First-principles data

[r²SCAN] tetragonal ScTlOF₂ [P4/mmm] (remark: without LO-TO splitting): highest phonon wavenumber at q = 0 (without LO–TO splitting) = 395 cm-1
[r2SCAN+rVV10] monoclinic B₂O₃ (boron trioxide) [C2] (remark: without LO-TO splitting): highest phonon wavenumber at q = 0 (without LO–TO splitting) = 1533 cm-1